Simulation summary

Crystal; Case; Method; Remark; Mean ICOHP per O–Cu bond, added O with 3 Cu neighbours [eV]; ⟨ICOBI⟩(O–Cu), added O, CN_Cu = 3
O-covered Cu(100) at a coverage of 15.8 O atoms/nm², starting from the clean surface; surface unit cell of 1.01 nm²; r2SCAN+rVV10; "a rebuilt layer, which a real surface needn't reach; from a provisional projection; r2SCAN+rVV10's magnetism here may be an artefact"; -3.11; 0.39